Simulation summary

bare GaP(110), recoil ejection of P from the surface, kick along the outward normal to the P atom, which has 4 P-Ga bonds to the surface and lies 2.13 Å below the highest atom, 1.25 nm² cell at 0 K, one trajectory after a recoil of 11.29 eV / r2SCAN molecular dynamics / pull-back force on P at 65.72 fs: 0.97 eV/Å / pull-back force on P at 77.92 fs: 1.93 eV/Å / pull-back force on P at 96.17 fs: 0.48 eV/Å / pull-back force on P at 115.81 fs: 0.16 eV/Å / pull-back force on P at 135.89 fs: 0.07 eV/Å